ilmenite-type zinc metatitanate (R-3) (temperature: 600) was studied in r²SCAN, where its κL,c(600 K) from DFT (r2SCAN) + phonon BTE equals 2.79 W m⁻¹ K⁻¹.
Cu2ZnSiSe3S (Cm) (temperature: 600) was studied in r²SCAN, where its κL,c(600 K) from DFT (r2SCAN) + phonon BTE equals 2.58 W m⁻¹ K⁻¹.
Mg3Ga2S6 (R3) (temperature: 600) was studied in r²SCAN, where its κL,c(600 K) from DFT (r2SCAN) + phonon BTE equals 2.95 W m⁻¹ K⁻¹.
magnesium metagermanate ilmenite (temperature: 600) was studied in r²SCAN, where its κL,c(600 K) from DFT (r2SCAN) + phonon BTE equals 6.63 W m⁻¹ K⁻¹.
Within r²SCAN+rVV10, zinc-blende beryllium selenide (temperature: 600) is found to have a κL,c(600 K) from DFT (r2SCAN) + phonon BTE of 53.83 W m⁻¹ K⁻¹.
Al4SiO8 (P-1) (temperature: 600) was studied in r²SCAN, where its κL,c(600 K) from DFT (r2SCAN) + phonon BTE equals 6.78 W m⁻¹ K⁻¹.
Within r²SCAN+rVV10, BeTe (beryllium telluride) (F-43m) (temperature: 600) is found to have a κL,c(600 K) from DFT (r2SCAN) + phonon BTE of 40.21 W m⁻¹ K⁻¹.